DFT results

Calculations on Pb2SiC (#25) ([001] axis strained uniaxially by -1.2%) with rev-vdW-DF2 (remark: doubtful) yield an energy relative to the unstrained cell of 0.181 meV/atom. Calculations on 3C-AlN ((111) biaxial strain, ε = +1%) with MEAM (force field) yield an energy relative to the unstrained cell of 2.400 meV/atom and a mean in-plane stress, positive in tension of 3.643 GPa.